First-principles data

Within HSE, trigonal CePaMoO$_6$ (P-31c, trigonal) is found to have a sizes of the largest moments within atomic spheres (Mo) of 1.57 μB and a sizes of the largest moments within atomic spheres (Ce) of 0.23 μB. monoclinic CrMoO$_4$ (C2/c, monoclinic) was studied in HSE, where its sizes of the largest moments within atomic spheres (Cr) equals 3.06 μB. Within HSE, tetragonal CdFeNpO$_6$ (P4$_2$nm, tetragonal) is found to have a sizes of the largest moments within atomic spheres (Fe) of 4.03 μB and a sizes of the largest moments within atomic spheres (O) of 0.10 μB. Within HSE, monoclinic Ni$_2$VS$_3$ (P2$_1$/m, monoclinic) is found to have a sizes of the largest moments within atomic spheres (V) of 1.34 μB, a sizes of the largest moments within atomic spheres (Ni) of 0.95 μB and a sizes of the largest moments within atomic spheres (S) of 0.22 μB. Li2AgNiF6 (P1) was studied in HSE, where its sizes of the largest moments within atomic spheres (Ni) equals 1.74 μB and its sizes of the largest moments within atomic spheres (Ag) equals 0.62 μB. Within HSE, orthorhombic Ca$_2$MnO$_4$ (Cmce, orthorhombic) is found to have a sizes of the largest moments within atomic spheres (Mn) of 2.53 μB. Measurements on Ca2MnO4 (K2NiF4 type) find an ordered moment of 2 μB (for Mn, neutron diffraction). Within HSE, orthorhombic LaCoB$_3$O$_7$ (Cmme, orthorhombic) is found to have a sizes of the largest moments within atomic spheres (Co) of 2.58 μB. BiCrCl6 (C2) was studied in HSE, where its sizes of the largest moments within atomic spheres (Cr) equals 2.76 μB. Mn3Fe3(PO4)4 (P21) was studied in HSE, where its sizes of the largest moments within atomic spheres (Mn) equals 4.18 μB and its sizes of the largest moments within atomic spheres (Fe) equals 3.43 μB. Within HSE, Sr3Nb2VO9 (P-3m1) is found to have a sizes of the largest moments within atomic spheres (V) of 1.89 μB. Within HSE, monoclinic NaTiVCl$_6$ (C2/c, monoclinic) is found to have a sizes of the largest moments within atomic spheres (V) of 2.49 μB and a sizes of the largest moments within atomic spheres (Ti) of 0.85 μB. trigonal ZnCoIrO$_6$ (P-31c, trigonal) was studied in HSE, where its sizes of the largest moments within atomic spheres (Ir) equals 0.86 μB, its sizes of the largest moments within atomic spheres (O) equals 0.30 μB and its sizes of the largest moments within atomic spheres (Co) equals 0.14 μB.